{"formula": "BaCo12B6", "sg": "#166", "xc": "DFT-r2SCAN", "density of electronic states at ε_F [per eV per atom]": 0.45}
{"formula": "Li3Sn2Cl7", "sg": "#36", "xc": "DFT-r2SCAN", "closest Li–Cl contact distance [angstrom]": 2.29, "closest Sn–Cl contact distance [angstrom]": 2.64}